Compound; Symmetry; Case; Theory; Substitutional energy [eV]
Ba3SiO5; I4/mcm; Nb substituting for Si, 1 in 4; r²SCAN; 3.6
tetragonal AgV4Te8; I-4m2, #119; Te-site S (4-fold site), substituted fraction x = 1/16; r²SCAN; -0.4
beta-strontium disilicide; -; Sr-site Zr, substituted fraction x = 1/10; PBEsol; 0.6
monoclinic tungsten diarsenide; C2/m, #12; W-site Ir, substituted fraction x = 1/12; r²SCAN; 0.3